Calculated properties

crystal & symmetry & method & elastic constant (C11) [GPa] & elastic constant (C12) [GPa] & elastic constant (C44) [GPa] \\
\hline
MgPdAuSn & F$\bar{4}$3m & r²SCAN & 116 & 102 & 46.4 \\